Task: estimate the r2SCAN+D4 result for the (11-1) surface plane of C₁₂N₂Br₂F₈ [P2₁/c].
Answer: surface energy γ 0.09 J/m^2

Task: estimate the r2SCAN+rVV10 result for Mg₂HgZnS₄ [I-42m].
Answer: B_0 66 GPa

Q: What does HSE give for Cu₃VSe₂S₂ [Cmm2]?
A: The calculated smallest direct band-gap energy E_g,dir is 2.16 eV and the calculated band gap in the presence of spin-orbit coupling is 1.77 eV.

Task: estimate the r²SCAN result for the (001) surface of NaInSn2 [P212121].
Answer: surface energy γ 0.42 J/m^2